Computed values

When tetragonal Pt4CuZn3 in #139 ((110)-plane biaxial strain: -1.5%) is calculated with DFT-r2SCAN, the a is 4.016 Å, the c-axis length is 13.70 Å, the density ρ is 15.65 g/cm^3, the average nearest-neighbour interatomic distance is 2.635 Å, the d_min(Pt–first shell) is 2.635 Å and the largest Pt–ligand distance in the first coordination shell is 2.882 Å.